DFT results

ordered Cs0.5Na0.5Au (space group P4/mmm), (110) facet, 5.6 Å film by SevenNet-l3i5 (machine-learned potential) -> E_surf 0.12 J/m2
ordered Hf0.5Zr0.5O2 (space group I-4m2), Ta_Hf, 1 in 5 by GGA-PBEsol -> unit-cell parameter a 3.998 Å, c 10.47 Å, doped-site bond distance d_avg, averaged over the 6 nearest neighbours 2.008 Å, ΔV_atom/V_atom -0.757 %
Au3Cd (space group Pm-3m) by PW91 (remark: doubtful) -> mean Fermi velocity ⟨v_F⟩ 11.32 10⁵ m/s
RuCuAl4 (space group R-3m), neutral V_Al (4-fold site), 24-atom cell, from the pure elements by GGA-PBEsol -> E_f 2.61 eV
TiW3Al2C2 (space group P3m1), (11-20) facet, 6.0 Å film by PET-OMat-S (machine-learned potential) -> E_surf 2.50 J/m2
Ti3IrSi4 (space group Pm), Zn_Si (site 1 of 4), 1 in 16 by GGA-PBEsol -> unit-cell parameter a 4.912 Å, cell length b 3.768 Å, c 6.126 Å, doped-site bond distance d_avg, averaged over the 9 nearest neighbours 2.574 Å, ΔV_atom/V_atom 0.296 %
ordered Mg0.5Cd0.5Te (space group P3m1), (11-20) facet, 4.6 Å film by PBE0@PBE -> calculated energy gap 4.06 eV
hcp Cu, (0001) facet, 6.4 Å film by GGA-PBE -> E_surf 1.24 J/m2 [experimental value: Cu (Fm-3m): mean surface energy = 1.65 J/m² (solid-vapour)]
AlIn3Ga2Sb6 (space group P1) by r²SCAN -> effective mass of electrons 0.03 m0
TaC, (001) surface slab, about 13 Å thick, with Nb for the outermost Ta by GGA-PBEsol -> near-Fermi-level density of states (DOS, window half-width ≈ 0.2 eV) 0.297 states/eV per atom
NbC (space group I4/mmm), neutral N_i, under +1.6% of biaxial strain in the (001) plane, 32-atom cell by GGA-PBE -> near-Fermi-level density of states (DOS, window half-width ≈ 0.4 eV) 0.338 states/eV per atom
In2As3Sc3N8 (space group Pm) by SevenNet-l3i5 (machine-learned potential) -> ΔH_f -0.41 eV per atom